Zr3CoNi2Al3 (P-62m); PET-OMat-S (machine-learned potential); volume: 15.9 Å³ per atom